Computed values

rhombohedral ZnSnBi2 (#160), Sn_Bi (q = 0) defect (next to 1 Sn and 3 Zn), relative to the pure elements, supercell of 28 atoms by WC (remark: doubtful: it includes the strain energy of another functional's geometry) -> defect formation energy 0.3 eV
Ta2NbC2Si (I4mm), (110) surface, 4.4 Å film by DFT (PBE) -> surface energy 1.8 J/m²
cubic MnPtAs (#216), (110) surface plane, d_slab = 6.3 Å by DFT (PBEsol) -> surface energy 1.3 J/m²
orthorhombic HfZrH4 (#74), V_H (q = 0) defect (next to 6 H, 3 Hf and 1 Zr), 24 atoms per supercell by DFT (PBEsol) -> density of states within about 0.4 eV of the Fermi level 0.240 states/eV per atom
trigonal BaNa2S2 (#164), V_Na (q = 0) defect, relative to the pure elements, supercell of 30 atoms by PET-OMat-S (machine-learned potential) -> defect formation energy 2.0 eV
hexagonal MoRu3Si4 (#187) by PET-OMat-S (machine-learned potential) -> bulk modulus 204 GPa
rhombohedral SiC3 (#160), (11-20) surface plane, d_slab = 8.5 Å by DFT (PBEsol) -> work function 5.0 eV
tetragonal PbSnSe2 (#129), (100) surface plane, d_slab = 8.7 Å by DFT (PBEsol) -> electron affinity 3.7 eV